Calculated properties

With DFT (r2SCAN), we obtain for ferroelectric Pca21-phase Hf0.5Zr0.5O2 with uncompensated V_O (1.56% of O sites) (fully relaxed (zero stress), one Hf16Zr16O63 SQS realization, single ferroelectric domain, Voigt axes 1 ∥ long lattice vector and 3 ∥ P counted from fluorite) (remark: not checked against measurements) a C44 of 91 GPa, a C55 of 89 GPa and a C66 of 129 GPa.
Calculations on polar orthorhombic (Pca21) Hf0.5Zr0.5O2 with La on 6.25% of the cation sites and compensating vacancies on 1.56% of the O sites (stress-free, one quasi-random Hf15Zr15La2O63 cell, single domain, axis 1 the long one and 3 along the polarization as counted from fluorite) with hybrid DFT (HSE06) (remark: not checked against measurements) yield a C44 of 88 GPa, a C55 of 73 GPa and a C66 of 108 GPa.
Calculations on polar orthorhombic Hf0.5Zr0.5O2 (space group 29) with cation-site Ca at 3.12% and compensating O vacancies on 1.56% of the O sublattice (biaxially strained (0%) (001) film, one Zr16Hf15CaO63 special quasi-random supercell, monodomain state, direction 1 the long axis and direction 3 the polar axis, with P measured from fluorite) with DFT (r2SCAN) (remark: not checked against measurements) yield a C44 of 86 GPa, a C55 of 80 GPa and a C66 of 116 GPa.
Calculations on V,N-codoped polar orthorhombic HfO2 (Pca2₁) with V on 3.12% of cation sites and N on 1.56% of anion sites (fully relaxed (zero stress), one Hf31VO63N SQS realization, single ferroelectric domain, Voigt axes 1 ∥ long lattice vector and 3 ∥ P counted from fluorite) with r2SCAN+rVV10 (remark: not checked against measurements) yield a C44 of 94 GPa, a C55 of 88 GPa and a C66 of 135 GPa.
With DFT (LDA), we obtain for polar orthorhombic Hf0.5Zr0.5O2 (space group 29) with cation-site Ba at 3.12% and compensating O vacancies on 1.56% of the O sublattice (biaxially strained (-3%) (001) film, one Zr16Hf15BaO63 special quasi-random supercell, monodomain state, direction 1 the long axis and direction 3 the polar axis, with P measured from fluorite) (remark: not checked against measurements) a C44 of 92 GPa, a C55 of 101 GPa and a C66 of 144 GPa.
Calculations on polar orthorhombic (Pca21) ZrO2 with Ca on 3.12% of the cation sites and compensating vacancies on 1.56% of the O sites ((001) film at +3% biaxial strain, one quasi-random Zr31CaO63 cell, single domain, axis 1 the long one and 3 along the polarization as counted from fluorite) with DFT-PBEsol (remark: not checked against measurements) yield a C44 of 68 GPa, a C55 of 38 GPa and a C66 of 73 GPa.
With r2SCAN+rVV10, we obtain for polar orthorhombic (Pca21) Hf0.5Zr0.5O2 with N on 1.56% of the anion sites and F on 1.56% of the anion sites (fully relaxed (zero stress), one Hf16Zr16O62NF SQS realization, single ferroelectric domain, Voigt axes 1 ∥ long lattice vector and 3 ∥ P counted from fluorite) (remark: not checked against measurements) a C44 of 92 GPa, a C55 of 93 GPa and a C66 of 132 GPa.
With DFT (r2SCAN), we obtain for polar orthorhombic (Pca21) Hf0.5Zr0.5O2 with La on 6.25% of the cation sites, Si on 3.12% of the cation sites and compensating vacancies on 1.56% of the O sites (stress-free, one quasi-random Zr15Hf14La2SiO63 cell, single domain, axis 1 the long one and 3 along the polarization as counted from fluorite) (remark: not checked against measurements) a C44 of 78 GPa, a C55 of 63 GPa and a C66 of 100 GPa.
With DFT (r2SCAN), we obtain for polar orthorhombic HfO2 (space group 29) with cation-site Sr at 3.12% and compensating O vacancies on 1.56% of the O sublattice (biaxially strained (+1%) (111) film, one Hf31SrO63 special quasi-random supercell, monodomain state, direction 1 the long axis and direction 3 the polar axis, with P measured from fluorite) (remark: not checked against measurements) a C44 of 89 GPa, a C55 of 75 GPa and a C66 of 114 GPa.
With DFT-PBEsol, we obtain for polar orthorhombic Hf0.5Zr0.5O2 (space group 29) with cation-site Gd at 6.25% and compensating O vacancies on 1.56% of the O sublattice (biaxially strained (+2%) (001) film, one Hf15Zr15Gd2O63 special quasi-random supercell, monodomain state, direction 1 the long axis and direction 3 the polar axis, with P measured from fluorite) (remark: not checked against measurements) a C44 of 76 GPa, a C55 of 59 GPa and a C66 of 91 GPa.
Calculations on polar orthorhombic (Pca21) HfO2 with Sr on 6.25% of the cation sites and compensating vacancies on 3.12% of the O sites, with the dopants filling adjacent cation planes in turn, normal to the polar phase's c axis (stress-free, Hf30Sr2O62 cell, single domain, axis 1 the long one and 3 along the polarization as counted from fluorite) with r2SCAN+rVV10 (remark: not checked against measurements) yield a C44 of 85 GPa, a C55 of 79 GPa and a C66 of 111 GPa.
With DFT (r2SCAN), we obtain for polar orthorhombic Hf0.5Zr0.5O2 (space group 29) with cation-site Al at 6.25% and compensating O vacancies on 1.56% of the O sublattice (biaxially strained (+2%) (111) film, one Hf15Zr15Al2O63 special quasi-random supercell, monodomain state, direction 1 the long axis and direction 3 the polar axis, with P measured from fluorite) (remark: not checked against measurements) a C44 of 70 GPa, a C55 of 12 GPa and a C66 of 83 GPa.
With r2SCAN+rVV10, we obtain for polar orthorhombic (Pca21) HfO2 with Ti on 6.25% of the cation sites ((001) film at 0% biaxial strain, one quasi-random Hf30Ti2O64 cell, single domain, axis 1 the long one and 3 along the polarization as counted from fluorite) (remark: not checked against measurements) a C44 of 96 GPa, a C55 of 92 GPa and a C66 of 138 GPa.
Calculations on polar orthorhombic Hf0.25Zr0.75O2 (space group 29) with cation-site Y at 12.5% and compensating O vacancies on 3.12% of the O sublattice (fully relaxed (zero stress), one Zr21Hf7Y4O62 SQS realization, single ferroelectric domain, Voigt axes 1 ∥ long lattice vector and 3 ∥ P counted from fluorite) with r2SCAN+rVV10 (remark: not checked against measurements; a more distorted form of the stress-free polar phase is lower) yield a C44 of 62 GPa, a C55 of 63 GPa and a C66 of 99 GPa.